Calculated properties

crystal & case & method & remark & intrinsic-atomic-orbital (IAO) charge of N (ground state) [e] \\
\hline
nitrided SiO2 on Si0.75Ge0.25(110) strained to Si & N atom (bonded to 3 Si at 1.72 to 1.75 Å; 0.0 Å from the defect's centre; 0.2 Å into the Si0.75Ge0.25 from the interface) at an N dangling bond (backed by two Si) (charge 0; spin moment 1 μB; 0.2 Å into the Si0.75Ge0.25 from the interface) in a stack & HSE & one small model of the interface; the defect has rebonded away from its first site & -1.07 \\
amorphous InGaZnO4 with an amorphous SiO2 overlayer (model #2) & added N atom (bonded to 1 Si at 1.68 Å, 1 Zn at 1.91 Å and 1 In at 2.03 Å; 0.6 Å into the amorphous InGaZnO4 from the interface) at an O vacancy with 2 N in place of 2 O beside it (charge 0; 1.3 Å into the amorphous InGaZnO4 from the interface) in a stack & HSE & one small model of the interface; includes a wider rearrangement of the stack; atoms move off their sites & -1.27 \\
Si3N4 on the polar faces of Al0.25Ga0.75N & N atom (bonded to 3 Ga at 1.91 to 1.92 Å; 0.0 Å from the defect's centre; 1.0 Å into the Al0.25Ga0.75N from the interface at the N face (000-1) of Al0.25Ga0.75N) at an N dangling bond (backed by three Ga) (charge 0; spin moment 1 μB; 1.0 Å into the Al0.25Ga0.75N from the interface at the N face (000-1) of Al0.25Ga0.75N) in a stack & HSE & one small model of the interface & -0.60 \\
amorphous HfO2 film on amorphous InGa3Zn2O8 & added N atom (bonded to 1 Ga at 1.87 Å and 2 Hf at 1.98 to 2.06 Å; 0.8 Å into the amorphous HfO2 from the interface) at an O vacancy with 2 N in place of 2 O beside it (charge 0; 0.2 Å into the amorphous InGa3Zn2O8 from the interface) in a stack & HSE & one small model of the interface; includes a wider rearrangement of the stack; atoms move off their sites & -0.88 \\
SiO2 on the polar faces of GaN & N atom (bonded to 4 Ga at 1.93 to 1.97 Å; 3.9 Å from the defect's centre; 1.4 Å into the GaN from the interface at the Ga face (0001) of GaN) at an O vacancy with added 2 F (charge 0; 0.9 Å into the amorphous SiO2 from the interface at the Ga face (0001) of GaN) in a stack & HSE & one small model of the interface & -0.86 \\